First-principles data

Task: estimate the r2SCAN meta-GGA result for La3Pt4Sn4 (Immm).
Answer: formation energy -1.0 eV atom⁻¹